Computed values

According to GFN1-xTB (tight binding), 10H-SiC (P3m1) (+3.6% biaxial strain in (0001), no Poisson relaxation) has an E$_{strained}$ − E$_{unstrained}$ of 44.08 meV per atom and an average in-plane normal stress (+ tensile, − compressive) of 16.07 GPa.

At the DFT-PBEsol level, W3Ta4 (R-3m) shows a DOS within ~0.2 eV of E$_{F}$ of 0.876 states/eV per atom.

According to r2SCANh, Sr$_{4}$RhTaO$_{8}$ (C2/m) (applied [100]–[010] shear of +6.75%) has a calculated electronic band gap of 1.7 eV.

At the DFT (LDA) level, GeSi$_{2}$O$_{6}$ (C2) shows a volume per atom of 12 Å3/atom.